First-principles data

With hybrid DFT (HSE06), we obtain for Ga-site Ti next to Ga-site Li (TiGa–LiGa) in beta-Ga$_{2}$O$_{3}$ (charge 0, spin 1/2, on the Ga site with 4 O at a mean 1.84 Å and the Ga site with 6 O at a mean 2.00 Å, about C1 symmetry, nucleus: Ga with 4 O at 1.83 to 1.86 Å, 3.31 Å from the atom with the most spin) (remark: the sign means little, as η is near 1) a quadrupole coupling eQVzz/h of ⁶⁹Ga of 16.2 MHz and a field-gradient asymmetry η of 0.91.

With r2SCAN on HSE06 geometries, we obtain for N-site S next to Ga-site Li (SN–LiGa) in Ga1 N1 (charge 0, spin 1/2, about Cs symmetry, nucleus: Ga with 4 N at 1.92 to 1.97 Å, 1.97 Å from the atom with the most spin) a quadrupole coupling eQVzz/h of ⁶⁹Ga of 17.2 MHz and a net spin on the atom (in its Voronoi cell) of -0.004 electrons.